Calculated properties

| formula | space group | theory | minimum first-shell coordination distance d_min of Ge [Å] | first-shell Ge bond distance (max.) [Å] |
|---|---|---|---|---|
| SnGe3Se3Te | Pm | r2SCAN+rVV10 | 2.542 | 2.765 |
| Pb2SiGe3 | Cm | r²SCAN | 2.403 | 2.745 |
| CaZrGeO5 | C2/c | r²SCAN | 1.753 | 1.758 |
| β-SrGeP2O8 | - | r²SCAN | 1.827 | 1.893 |
| Ag2GeS3 | Cc | HSE | 2.170 | 2.334 |